{"formula": "Cu₄NbLi", "sg": "F4̄3m, No. 216", "xc": "r²SCAN", "lowest zone-centre optic mode frequency (negative when imaginary) [cm^-1]": 90.03}